Computed values

According to DFT-r2SCAN, Sc₃CaN (Pm-3m) has a lowest zone-centre optic mode frequency (negative when imaginary) of 162.4 cm⁻¹.

According to MACE-MPA-0 (machine-learned potential), ZnLaSn (P4/nmm) has a lowest zone-centre optic mode frequency (negative when imaginary) of 55.71 cm⁻¹.

According to DFT-PBEsol, PbRhAgS₄ (Imma) has a lowest zone-centre optic mode frequency (negative when imaginary) of 43.35 cm⁻¹, a mean κ_lat (T = 300 K) of 3.112 W/(m·K) and an average lattice thermal conductivity of the isotopically pure crystal at room temperature of 3.123 W/(m·K).

At the r²SCAN+D3(BJ) level, Bi₂OSe₂ (C2/m) shows a lowest zone-centre optic mode frequency (negative when imaginary) of 38.23 cm⁻¹.

At the Stillinger-Weber (force field) level, Zn₃Cd₃S₂Se₄ (P3m1) shows a lowest zone-centre optic mode frequency (negative when imaginary) of 36.50 cm⁻¹.

At the DFT-PBEsol level, B11 AuTi (P4/nmm) (uniaxial strain ∥ [001]: +2.4%, transverse dimensions constant) shows a lowest zone-centre optic mode frequency (negative when imaginary) of 98.04 cm⁻¹.

At the DFT-HSE06 level, Cu₄Si (I4/m) (uniaxial strain ∥ [001]: +2.25%, transverse dimensions constant) shows a lowest zone-centre optic mode frequency (negative when imaginary) of 112.9 cm⁻¹.

At the PET-OMat-S (machine-learned potential) level, D03-ordered AlFe₃ (under biaxial strain of +3.6% in the (111) plane, other dimensions fixed) shows a lowest zone-centre optic mode frequency (negative when imaginary) of 165.3 cm⁻¹.

At the DFT-PBEsol level, FeB-type HfSi (Pnma) shows a lowest zone-centre optic mode frequency (negative when imaginary) of 111.3 cm⁻¹.

According to DFT-r2SCAN, BaO2 (Immm) has a lowest zone-centre optic mode frequency (negative when imaginary) of 93.90 cm⁻¹.

At the DFT-r2SCAN level, NiNb₂ (I4/mcm) shows a lowest zone-centre optic mode frequency (negative when imaginary) of 87.72 cm⁻¹.

At the DFT-PBEsol level, ZnNiLa₂ (Amm2) (at p = 6 GPa) shows a lowest zone-centre optic mode frequency (negative when imaginary) of 65.90 cm⁻¹.